{"formula": "hexagonal Hf5ZrO6", "sg": "P-6", "xc": "SCAN", "remark": "doubtful: it includes the strain energy of another functional's geometry", "mixing enthalpy with respect to P-62m ZrO and P-62m HfO [meV per atom]": -2.382}